Ga5InP6 in R3
functional: PBEsol
calculated largest energy gap near the Fermi level: 1.172 eV
calculated E_gap (HOMO-LUMO): 1.172 eV

Cu13Pd2 in P-1, Ag_Pd, 1 in every 4 substituted
functional: HSE06
substitution energy: 0.89 eV

AgNi8Y3 in R3m, Sr_Y (next to 12 Ni and 4 Y), 1 in every 9 substituted
functional: BEEF-vdW
DOS within ~0.4 eV of EF: 0.845 states/eV per atom

Ba2NiF6 in P-3m1, (0001) surface, 9.0 Å film
functional: HSE06
electron affinity: 0.49 eV

GaI2 (100) surface in C2, 16.5 Å thick film
functional: r²SCAN+rVV10
ionization energy: 6.60 eV

Ba2Mg2SiGe in Pmc21
functional: PBEsol
V/N: 27.2 Å^3/atom

In3AlAs2Sb2 in P1, neutral In vacancy (site 1 of 3), 32-atom cell, from the pure elements
functional: mBEEF
remark: doubtful: it includes the strain energy of another functional's geometry
energy of formation: 2.82 eV

AlIn3La12 in P4/mmm, neutral Va_La (site 5 of 5), 32 atoms/cell
functional: r²SCAN
mean radial displacement of the defect's first coordination shell (positive outward): -0.052 Å
largest displacement of a host atom: 0.316 Å

NbRu2Zr in P4/mmm, Mo_Zr, 1 in every 8 substituted
functional: PBEsol
substitution energy: 1.12 eV

GaLaPd in P31m, Zn_Ga, 1 in every 9 substituted
functional: HSE06
substitution energy: 0.55 eV

Pd3Ge4 in R-3m
functional: PBEsol
minimum optical phonon frequency ω_min at the Γ point (imaginary modes negative): 51.64 cm⁻¹

Au2LaZn2 in I4/mmm, Mg_Zn, 1 in every 10 substituted
functional: r²SCAN-L
remark: doubtful: it includes the strain energy of another functional's geometry
substitution energy: -0.27 eV